Simulation summary

formula; symmetry; case; functional; closest Cl-Ru contact [Å]; distance of the chlorine atom from its nominal lattice position [Å]
Ru; P6_3/mmc, no. 194; defect pair of titanium and off-center chlorine, each replacing one ruthenium atom,, 96-site supercell, 3.71 Å apart, on lattice sites 4.27 Å apart, sharing 3 host neighbours, Cl beside 3 Ru; r2SCAN; 2.28; 0.58